Li$_{13}$Sb$_{3}$Te$_{2}$ (space group C2/m, no. 12) was studied in DD-r2SCANH with spin-orbit coupling, where its excess of the least direct gap over the band gap by DD-r2SCANH equals 0.39 eV.
BiTaO4 (space group C2/c) was studied in DD-r2SCANH with spin-orbit coupling, where its excess of the least direct gap over the band gap by DD-r2SCANH equals 0.21 eV.